Task: estimate the derived from G0W0 from r²SCAN result for monoclinic HfGeTe₂Se (space group P2₁/m, No. 11) (gap: G0W0, wavelength: 1064, thickness: 500).
Answer: theoretical G0W0 band gap 0.64 eV

Q: What does derived from G0W0 from r²SCAN give for trigonal Al₂TeO₆ (space group P3̄1m, No. 162)?
A: The theoretical G0W0 band gap is 4.64 eV.